First-principles data

## Cu3 Pt2 (#123), iron replacing copper (Fe_Cu) (site 2 of 4), doped with 16.7% iron
AM05 results
electronic DOS in a window of about ±0.4 eV centered on the Fermi energy: 0.647 states/eV per atom
degree of spin polarisation around EF: -10.36 %
total magnetization of the cell: 3.676 μ_B
largest atomic spin magnetic moment: 2.999 μ_B

## Hf2 S1 (#194), magnesium replacing hafnium (Mg_Hf), 1-in-16 replacement
AM05 results
electronic DOS in a window of about ±0.4 eV centered on the Fermi energy: 0.383 states/eV per atom

## TaMoS3Te (Imm2), neutral S vacancy (site 2 of 3), 24-atom cell
r2SCAN results
remark: doubtful: the cells may differ in a second way, such as a distortion that only some of them made, so their differences needn't come from the stated change
electronic DOS in a window of about ±0.4 eV centered on the Fermi energy: 0.384 states/eV per atom

## Ba5 Mg4 Sr1 (#123), yttrium replacing barium (Y_Ba) (4-fold site), 1-in-20 replacement
PBEsol results
electronic DOS in a window of about ±0.4 eV centered on the Fermi energy: 1.093 states/eV per atom

## Au1 Bi1 In1 (#156), gallium replacing indium (Ga_In) (site 1 of 3), 1-in-12 replacement
HSE06 results
electronic DOS in a window of about ±0.4 eV centered on the Fermi energy: 0.351 states/eV per atom

## Bi1 Cu1 Zn1 (#216), tellurium replacing bismuth (Te_Bi), doped with 25% tellurium
MGGAC results
remark: doubtful
electronic DOS in a window of about ±0.4 eV centered on the Fermi energy: 0.256 states/eV per atom

## Ba2 Mg1 Si4 Zn3 (#115), lead replacing silicon (Pb_Si) (site 1 of 3), doped with 12.5% lead
r²SCAN+SOC results
remark: doubtful
electronic DOS in a window of about ±0.4 eV centered on the Fermi energy: 0.265 states/eV per atom

## As1 Ni11 Si4 (#38), two dopants in close proximity
r2SCAN results
electronic DOS in a window of about ±0.4 eV centered on the Fermi energy: 0.648 states/eV per atom
defect–defect interaction energy (negative if attractive): 0.200 eV

## Ti3Pt2PdZnIn2 (Amm2)
MS1 results
electronic DOS in a window of about ±0.4 eV centered on the Fermi energy: 0.635 states/eV per atom

## Np1 O1 (#225)
HSE06 results
remark: doubtful
electronic DOS in a window of about ±0.4 eV centered on the Fermi energy: 0.449 states/eV per atom
degree of spin polarisation around EF: 32.09 %

## Zr2Pd3Te10 (P-1), neutral Zr vacancy, 30-atom cell
r²SCAN+rVV10 results
electronic DOS in a window of about ±0.4 eV centered on the Fermi energy: 0.445 states/eV per atom

## Ca2 Mg1 P3 Pt7 (#119), neutral magnesium interstitial (Mgᵢ), 26 atoms/cell
HSE06 results
electronic DOS in a window of about ±0.4 eV centered on the Fermi energy: 0.230 states/eV per atom

## O1 S2 W1 (#123)
PBEsol results
electronic DOS in a window of about ±0.4 eV centered on the Fermi energy: 0.306 states/eV per atom
polycrystalline shear modulus in the Voigt-Reuss-Hill approximation: 62.40 GPa
E_VRH: 162.5 GPa
Poisson's ratio (Hill): 0.302
polycrystalline longitudinal sound velocity: 6.432 km s⁻¹
transverse sound velocity vt of the polycrystalline aggregate: 3.426 km s⁻¹

## Al3 W1 (#25), molybdenum replacing tungsten (Mo_W), 1-in-8 replacement
r²SCAN+rVV10 results
electronic DOS in a window of about ±0.4 eV centered on the Fermi energy: 0.317 states/eV per atom

## CoNi2Al4 (R-3m)
PBEsol results
electronic DOS in a window of about ±0.4 eV centered on the Fermi energy: 0.284 states/eV per atom

## Ga4 Pt1 Rh3 Sr2 (#115), neutral rhodium-site vacancy (V_Rh) (5-fold site), 30 atoms/cell
HSEsol results
electronic DOS in a window of about ±0.4 eV centered on the Fermi energy: 0.345 states/eV per atom